Calculated properties

Task: estimate the the study of a defect (r2SCAN, against HSE06's band edges) result for the point defect Fe$_\text{i}$ in ordered GaSb$_{0.125}$As$_{0.875}$ [F$\bar{4}$3m].
Answer: mid-gap defect formation energy in the most favourable chemical-potential limit 2.17 eV and interstitial E$_f$ at E$_F$ = E$_g$/2 (elemental chemical potential) 2.17 eV

Task: estimate the the study of a defect (r2SCAN+rVV10, against HSE06's band edges) result for the point defect Mn$_\text{Ti}$ in Pb$_2$Ti$_3$O$_8$ [C2/m].
Answer: mid-gap defect formation energy in the most favourable chemical-potential limit -0.34 eV and formation energy of the defect on its preferred site (Fermi level at midgap, most favourable chemical potentials) -0.34 eV